DFT results

Task: estimate the DFT (PBEsol) result for InAl4Sb5 (space group Cm).
Answer: cell volume per atom 30.3 Å3/atom

Q: What does DFT (PBEsol) give for a neutral Li-on-Bi antisite in Li2BiSbO6 (space group #146) (supercell of 40 atoms)?
A: The average displacement of first-nearest-neighbor atoms away from the defect site is -0.058 Å and the maximum host-atom displacement is 0.433 Å.